Simulation summary

When CaMg15In4 [P4/mmm] is calculated with DFT-r2SCAN, the average Bader charge of Ca is 1.16 e, the average Bader charge of Mg is 0.81 e and the average Bader charge of In is -3.32 e.
When C10H10FeN12O2 [P2_1/c] is calculated with r2SCAN+rVV10, the average Bader charge of Fe is 1.35 e, the average Bader charge of C is 0.65 e, the average Bader charge of O is -1.22 e, the average Bader charge of N is -0.72 e and the average Bader charge of H is 0.33 e.